Ag-Cu-Bi compound AgCu2Bi (Pmmn) | r2SCAN meta-GGA | crystallographic density D_x: 10.28 g/cm³ | average nearest-neighbor distance: 2.638 Å | unit-cell parameter a: 4.222 Å | cell length b: 5.945 Å | cell length c: 5.717 Å | average nearest-neighbor distance at the 6-coordinate Ag site: 2.681 Å
Ru-Rh-Al compound RuRhAl2 (Fm-3m) | r2SCAN meta-GGA | crystallographic density D_x: 8.127 g/cm³ | average nearest-neighbor distance: 2.577 Å | unit-cell parameter a: 5.952 Å | average nearest-neighbor distance at the 8-coordinate Rh site: 2.577 Å
InAl3Sb4 (I-42m) | r2SCAN meta-GGA | crystallographic density D_x: 4.598 g/cm³ | average nearest-neighbor distance: 2.694 Å | unit-cell parameter a: 6.273 Å | cell length c: 12.53 Å | average nearest-neighbor distance at the 4-coordinate Sb site: 2.717 Å
LaTi2Zn (P4mm) | DFT (PBEsol) | crystallographic density D_x: 6.268 g/cm³ | average nearest-neighbor distance: 2.828 Å | unit-cell parameter a: 3.082 Å | cell length c: 8.367 Å | avg. 1NN shell distance (Ti site): 3.033 Å
ordered SnSe1.5Te0.5 (P-6m2) | r²SCAN+rVV10 | crystallographic density D_x: 6.383 g/cm³ | average nearest-neighbor distance: 2.866 Å | unit-cell parameter a: 3.893 Å | cell length c: 23.87 Å | average nearest-neighbor distance at the 6-coordinate Sn site: 2.872 Å
barium iridium oxide (BaIrO2) (Cmcm) | r2SCAN meta-GGA | crystallographic density D_x: 8.704 g/cm³ | average nearest-neighbor distance: 2.205 Å | unit-cell parameter a: 5.687 Å | cell length b: 9.410 Å | cell length c: 5.156 Å | average nearest-neighbor distance at the 4-coordinate Ir site: 2.029 Å
Sr2Ag2CoO2S2 (I4/mmm) | DFT (PBEsol) | crystallographic density D_x: 6.158 g/cm³ | average nearest-neighbor distance: 2.412 Å | unit-cell parameter a: 3.907 Å | cell length c: 19.29 Å | average nearest-neighbor distance at the 4-coordinate Ag site: 2.668 Å
Cs2Ge2O3 (R-3m) | r2SCAN meta-GGA | crystallographic density D_x: 4.585 g/cm³ | average nearest-neighbor distance: 2.249 Å | unit-cell parameter a: 5.900 Å | cell length c: 16.55 Å | average nearest-neighbor distance at the 3-coordinate Ge site: 1.910 Å
silver silicide (Ag5Si) (P-62m) | r2SCAN meta-GGA | crystallographic density D_x: 9.337 g/cm³ | average nearest-neighbor distance: 2.836 Å | unit-cell parameter a: 4.996 Å | cell length c: 4.668 Å | average nearest-neighbor distance at the 12-coordinate Ag site: 2.879 Å
sodium copper aluminum oxide (NaCuAl2O4) (R-3m), 1 + 1 superlattice | r2SCAN meta-GGA | crystallographic density D_x: 4.573 g/cm³ | average nearest-neighbor distance: 2.020 Å | unit-cell parameter a: 2.835 Å | cell length c: 32.02 Å | mean bond length at the Na site for 6-fold coordination: 2.315 Å | mean bond length at the Cu site for 6-fold coordination: 2.365 Å
barium aluminum gallium selenide (BaAlGaSe4) (Ama2) | r2SCAN meta-GGA | crystallographic density D_x: 4.450 g/cm³ | average nearest-neighbor distance: 2.540 Å | unit-cell parameter a: 11.48 Å | cell length b: 11.44 Å | cell length c: 6.251 Å | mean bond length at the Ga site for 4-fold coordination: 2.423 Å
scandium indium yttrium nitride (Sc3InYN5) (R3m) | r2SCAN meta-GGA | crystallographic density D_x: 5.531 g/cm³ | average nearest-neighbor distance: 2.287 Å | unit-cell parameter a: 3.271 Å | cell length c: 39.73 Å | average nearest-neighbor distance at the 6-coordinate Y site: 2.380 Å